Computed values

HSE06 gives the Si(Al)-Hf(Al) associate in theta-Al2O3 (charge -1, spin 1/2, on the Al site with 4 O at a mean 1.77 Å and the Al site with 6 O at a mean 1.93 Å, about Cs symmetry, nucleus: Al with 6 O at 1.78 to 1.98 Å, 3.08 Å from the atom with the most spin, mean of 2 alike) (remark: the isotropic part lacks core polarization) an aluminum-27 A-tensor principal value closest to zero of 43.7 MHz, a ²⁷Al principal hyperfine constant A_ii (middle in magnitude) of 43.8 MHz and an aluminum-27 A-tensor principal value with the largest magnitude of 48.9 MHz. HSE06 on r2SCAN geometries predicts that an O atom (bonded to 1 In and 3 Zn; to 1 In and 4 Zn without the defect; 1.76 Å from the defect) at interstitial H (charge -1; as a hydroxyl; nearest metals Zn at 2.3 Å, Zn at 2.4 Å, Zn at 2.5 Å, Zn at 2.5 Å and Zn at 2.5 Å) in a-In-Zn-O (cation ratio In:Zn = 1:3) (remark: such values missed their lab check; a learned potential made the glass; it may ionize in a larger cell; metals trap two of the electrons, and in HSE06 such forms are almost never as stable as charge +1) has a ¹⁷O quadrupolar coupling constant C_Q of 3.35 MHz. HSE06 gives interstitial N in bixbyite In2O3 (Ia-3) (charge +2, spin 1/2, about C1 symmetry, nucleus: N with 2 O at 1.34 Å and 1 In at 2.29 Å, part of the defect and with the most spin) a nitrogen-14 hyperfine interaction tensor eigenvalue closest to zero of 0.93 MHz, an intermediate-magnitude principal value of the ¹⁴N hyperfine tensor of 2.60 MHz, a ¹⁴N HFC tensor principal value of greatest magnitude of 120 MHz and a core spin-polarisation contribution to the ¹⁴N Fermi contact term of -39.0 MHz. HSE06 ΔSCF predicts that a Si atom (bonded to 1 N at 1.82 Å and 2 Si at 2.36 to 2.45 Å; 3.2 Å from the defect's centre; 1.0 Å into the Si from the interface) at an N vacancy with added H (charge 0; 0.3 Å into the amorphous Si3N4 from the interface) in a stack of Si3N4 on Si(001) (remark: atoms' shifts narrowly missed their lab check; one small model of the interface; atoms move off their sites; the frozen core made Si's shifts 12% too large in test molecules) has a ΔE_B(Si 2p) referenced to the mean E_B inside the Si without the defect of 0.91 eV. BEEF-vdW + harmonic transition-state theory on rescaled rev-vdW-DF2 geometries and vibrations gives outward diffusion of N at the Al-terminated Al3Ti(110) surface (1.4 N atoms/nm², from its most stable site 2.15 to 5 Å deep to that up to 2.15 Å deep) (remark: not checked against measurements) a log₁₀ rate constant (s⁻¹) at 200 °C of 0.4, a log₁₀ rate constant (s⁻¹) at 300 °C of 2.6 and a log₁₀ rate constant (s⁻¹) at 400 °C of 4.1. TASK gives an O vacancy with added N near the interface of Al2SiO5 on GaN(0001) (0.8 Å into the amorphous Al2SiO5 from interface 1, the Ga face, (0001), of GaN against Al2SiO5) (remark: one site in one model; a metastable level in HSE06; the same calculation in HSE06 missed its lab check) an ε(+2/+1) − E_VBM, GaN of 1.09 eV. RPBE//rev-vdW-DF2 predicts that the reaction Ti(C6H6)2(g) + 2 SiH4(g) → TiSi2(s) + C6H6(g) + 3 C2H4(g) + H2(g) (remark: this method missed its lab check, putting depositions too far uphill) has a ΔE_rxn (electronic) of -1.74 eV, a reaction free energy at 200 °C with each gas at 1 bar of -2.89 eV, a reaction free energy at 300 °C with each gas at 1 bar of -3.19 eV and a reaction free energy at 400 °C with each gas at 1 bar of -3.49 eV. HSE06 gives the point defect Pt(i) in GaInZnO4 (No. 160) (with the pure elements as reservoirs) (remark: a lower state may be missing; a hybrid suits this metal reservoir poorly; not checked against measurements) a defect formation energy at the valence band maximum (q = +2) of -0.35 eV and a defect formation energy at the valence band maximum (q = 0) of 4.48 eV. harmonic transition-state theory on RPBE//rev-vdW-DF2 gives the reaction cyclo[CH2CH2CHCHCH]* → CpH* + H* on Al/Cu-terminated η2-CuAl(001) (axes b < c < a) a log10 k_f(200 °C) in s⁻¹ of 1.9, a log10 k_f(300 °C) in s⁻¹ of 3.9, a log10 k_f(400 °C) in s⁻¹ of 5.3 and a log10 of the reverse rate coefficient in s⁻¹ per surface site at 300 °C, for unit coverages of the reacting species of 4.4. r²SCAN predicts that an Mg atom dissolved interstitially in amorphous Zn2SiO4 (charge +2, mean over cells' lowest sites) (remark: a learned potential made the glass) has a q_Bader(Mg) of 1.77 e and a net spin moment of 0.0 μ_B. r2SCAN on HSE06 geometries predicts that the point defect Cu(Y) in bixbyite Y2O3 (charge +1, spin 1/2, on the Y site with 6 O at a mean 2.28 Å, about C1 symmetry, nucleus: Y with 6 O at 2.20 to 2.29 Å, 2.27 Å from the atom with the most spin) has a ∫(ρ↑ − ρ↓) dV over the atom's Voronoi cell of -0.012 electrons. DD-RSH-CAM predicts that the point defect Cr(i) in galena (PbS) (No. 225) (remark: a lower state may be missing; a further charge may be stable; this method missed its lab check) has a maximum stable charge state, q_max of 2 e and a lowest stable charge state q of 0.00 e. r2SCAN+rVV10 predicts that an isolated slab with 6 metal-atom layers built from bulk antipolar Pbca Hf0.5Zr0.5O2 in the (100) orientation (indexed on a 10.0 × 5.2 × 5.1 Å cell, Hf and Zr in alternate planes, with 2 × (O added as a peroxide) on each face per 27 Å² cell) (remark: the same calculation in HSE06 missed its lab check; the k-mesh can miss a band edge) has an ionisation energy from the bulk band edge (mean of both faces) of 9.57 eV. harmonic transition-state theory on rev-vdW-DF2 predicts that WF6* → WF5* + F* on Si-terminated tetragonal WSi2(112) with 14.5 F/nm² preadsorbed (1.24 nm² cell) (remark: this method missed its lab check on clean surfaces' barriers; the surface itself rearranges; the layer rearranges into a lower form than its reference; the barrier may be too high, as the path starts above the reactants' lowest state; counts from the reactant's rearranged layer; the top may be too high, as its layer is in a higher form than the reactant's; may include a further rebuilding of the surface; no saddle, and the path may rise further; may be too fast, as any rise to the separated fragments isn't counted) has a log10 k_f(200 °C) in s⁻¹ of -0.7, a log10 k_f(300 °C) in s⁻¹ of 1.7 and a log10 k_f(400 °C) in s⁻¹ of 3.4. r2SCAN ΔSCF on r2SCAN+rVV10 geometries predicts that a surface Si atom (bonded to 3 Co and 3 Si, and to Si of the adsorbate; level with the adsorbate-free surface's top heavy atom) beside intact adsorbed SiI4 on clean CoSi2(111) with the surface stacking sequence Si/Co/Si (coverage 0.91 per nm²) (remark: its lab check passed, but had no case like this; at best metastable, as a reacted form is lower) has a Si 2p3/2 binding energy (referenced to the Fermi level, calibrated to one measured line) of 99.08 eV, a XPS chemical shift of Si 2p3/2 from the substrate component of -0.31 eV, an initial-state contribution to the Si 2p3/2 core-level shift relative to the substrate peak of -0.15 eV and a ΔBE_final(Si 2p3/2) vs. substrate peak of -0.16 eV. DD-PBE0 on HSE06 geometries gives the Sc(Hf)-Al(Hf) associate in polar orthorhombic HfO2 (No. 29) (charge -1, spin 1/2, about C1 symmetry, nucleus: Al with 6 O at 1.91 to 2.03 Å, part of the defect, 1.91 Å from the atom with the most spin) (remark: this charge is never the stable one; the electron may be partly the host's own; the isotropic part lacks core polarization) an a_iso(²⁷Al) of -29.3 MHz and a ²⁷Al dipolar hyperfine coupling b (A_∥ = a_iso + 2b) of 1.05 MHz. optB86b-vdW on r2SCAN geometries gives vacancy-mediated Cd diffusion in AlMo3 (No. 223) (on Mo's site, paired with a vacancy of Mo) (remark: the same calculation in r2SCAN missed its lab check; an upper bound) a Q at fixed vacancy concentration of 2.27 eV. r2SCAN on HSE06 geometries gives vanadium (V, which isn't a vacancy) on Zn's site in wurtzite ZnO (P63mc) (charge +1, spin 1, about C3v symmetry, nucleus: O with 1 V at 1.92 Å and 3 Zn at 2.02 Å, 1.92 Å from the atom with the most spin) (remark: in a test radical the isotropic part was over 25% off the all-electron value) a ¹⁷O isotropic hyperfine coupling constant of -0.34 MHz and a ¹⁷O anisotropic hfi parameter (A∥ − a)/2 of 2.03 MHz. r2SCAN ΔSCF gives an O atom (neighbours Zn at 2.00 Å (which has 4 O), In at 2.14 Å (5 O), In at 2.19 Å (5 O), In at 2.23 Å (7 O)) in a-In-Zn-O (cation ratio In:Zn = 5:1) (defect-free, quenched sample 3) (remark: not checked against measurements; a learned potential made the glass) an O 1s core-level shift (CLS) from the mean O binding energy in the pristine film of -0.11 eV. harmonic transition-state theory on r2SCAN+rVV10//rev-vdW-DF2 gives the reaction Al(CH3)2Cl* → Al(CH3)Cl* + CH3* on Al/Rh-terminated RhAl(110) precovered with 5.9 Cl per nm² (1.01 nm² cell) (remark: the same calculation in rev-vdW-DF2 missed its lab check on clean surfaces' barriers; the barrier may be too high, as the path starts above the reactants' lowest state; the layer rearranges into a higher form than its reference, and a lower one may exist; may be too fast, as any rise to the separated fragments isn't counted) a log10 of the unblocked reaction probability per gas-surface encounter at 300 °C (no blocking by the layer) of -0.7. r²SCAN predicts that MoSi2 (P6222) (C40 structure, in tension along [2-1-10], other stresses relaxed) (remark: treated as a metal, though r2SCAN gives it a small gap) has a length of the most stretched Si–Si bond at 12.5% tensile strain of 2.957 Å, a length of the most stretched Si–Si bond at 15% tensile strain of 3.021 Å, a length of the most stretched Si–Si bond at 17.5% tensile strain of 3.079 Å, a length of the most stretched Si–Si bond at 20% tensile strain of 3.144 Å and a length of the most stretched Si–Si bond at 22.5% tensile strain of 3.197 Å. HSE06 gives the Mg(B)-C(B) associate in h-BN (at the measured lattice, charge -1, spin 1/2, about C1 symmetry, nucleus: B with 3 N at 1.40 to 1.49 Å, 2.46 Å from the atom with the most spin) (remark: this charge is never the stable one; in a test radical the isotropic part was over 25% off the all-electron value) a smallest-magnitude principal value of the ¹¹B hyperfine tensor of -0.77 MHz, a principal ¹¹B hyperfine coupling constant with the second-largest absolute value of 1.11 MHz, a ¹¹B hyperfine tensor eigenvalue of largest magnitude of 22.9 MHz and a part of the ¹¹B hyperfine constant a_iso due to core-electron spin polarization of -11.6 MHz. PBE0-D3(BJ) on r2SCAN+rVV10 geometries gives the reaction Si-O + NH3 → Si-NH2 + H-O of one molecule with one Si-O bond in amorphous-phase Hf2Si2O5N2 (at one 1.59 Å bond picked as typical, with the attacked Si bonded to 4 O, and the leaving O to 1 Si and 1 Hf at an angle of 129° to the bond) (remark: not checked against measurements; a learned potential made the glass; other bonds change too; the search is unsure in glasses with a metal) an energy of the pre-reaction complex relative to the gas-phase molecule and the bare glass of 1.35 eV. r2SCAN ΔSCF on HSE06 geometries gives a Hf atom (bonded to 1 H at 1.98 Å and 5 O at 2.00 to 2.16 Å; bonded to the added H; 0.9 Å into the amorphous HfO2 from the interface) at interstitial H (charge -1; 2.3 Å into the amorphous HfO2 from the interface) in a stack of amorphous HfO2/amorphous Al2O3 heterostructure (remark: atoms' shifts narrowly missed their lab check; one small model of the interface; the frozen core made Hf's shifts 21% too large in test molecules) a Hf 4f CLS vs. mean BE inside defect-free a-HfO2 of -0.55 eV.